Calculated properties

[transition-state theory on r2SCAN+rVV10] bare (110) face of tungsten, reaction Hf(NMe2)4 → C8H23HfN4* + H* (by C-H scission; Hf(NMe2)4 = tetrakis(dimethylamido)hafnium) at a full inhibitor layer of 1-octanethiol (bound by OctSH → C8H17S* + ½ H2; 6.1 per nm²), surface cell area 1.48 nm², p = 10 Pa (remark: not checked against measurements; from a constrained structure, not a true saddle; with estimated vibrations): log10 of the prefactor of the reaction from the adsorbed state in s⁻¹ at 250 °C = 8.5, log10 of the first-order rate constant for reaction of the adsorbed species, in s⁻¹, at 250 °C = -101.3
[transition-state theory on HSE06-D3(BJ)//r2SCAN+rVV10] Si(100)-(2×1), with one H on each dimer atom, carrying the product of Mo(PhEt)2 → Mo(PhEt)* + PhEt (with further changes of bonds), reaction MoH2(PhEt)* + H2 → MoH2(H2)* + PhEt, surface cell area 1.18 nm², p = 10 Pa (remark: not checked against measurements; a lower path may exist; a structure isn't fully relaxed; the adsorbed product is no minimum; the precursor's own reaction is doubtful; the products lie above the transition state): log₁₀ of the net reaction rate per surface site (s⁻¹) at 150 °C, side reactions ignored = -25.4, log₁₀ of the net reaction rate per surface site (s⁻¹) at 250 °C, side reactions ignored = -18.9, log₁₀ of the net reaction rate per surface site (s⁻¹) at 350 °C, side reactions ignored = -14.5, log₁₀ of the net reaction rate per surface site (s⁻¹) at 450 °C, side reactions ignored = -11.3